According to r2SCAN+rVV10, the reaction O-H* + CoCp(CO)2 → O-Co(CO)2* + CpH (first ligand exchange) on OH-terminated α-cristobalite SiO₂(101), 4.9 single SiOH/nm² (in-plane supercell area 1.63 nm²) has a length of the newly formed Co-O bond in the product of 1.83 Å.